Simulation summary

## NbW3S8 in P-6m2, No. 187
PBE+D3(BJ) results
average volume per atom: 18 Å^3/atom